Calculated properties

HSE06 predicts that ordered Mg0.75Hg0.25Te (P-43m) has an energy of mixing from HgTe and MgTe in the F-43m structure of 6.051 meV/atom.

Hartree-Fock+SOC predicts that ordered Mg0.5Hg0.5Te (P-4m2) has an energy of mixing from HgTe and MgTe in the F-43m structure of 2.622 meV/atom.

LDA predicts that ordered Mg0.25Hg0.75Te (P-43m) has an energy of mixing from HgTe and MgTe in the F-43m structure of 11.49 meV/atom.